| crystal | symmetry | case | functional | remark | formation energy [eV] |
|---|---|---|---|---|---|
| tin platinum sulfide (Sn₂PtS₆) | - | neutral V_Sn defect in a sheet, 27-atom cell, from the pure elements | hybrid DFT (HSE06) | - | 4.97 |
| Sc4AsTe4 | C2/m | neutral Te vacancy (4-fold site), 27-atom cell, from the pure elements | DFT (r2SCAN) | - | 3.48 |
| Ti4CoBi2 | C2/c | neutral Bi vacancy, 28-atom cell, from the pure elements | DFT (r2SCAN) | - | 3.03 |
| tantalum rhodium phosphide (TaRhP) | P31m | neutral Rh_P defect (9-fold site), 27-atom cell, from the pure elements | TM | doubtful: it includes the strain energy of another functional's geometry | 2.10 |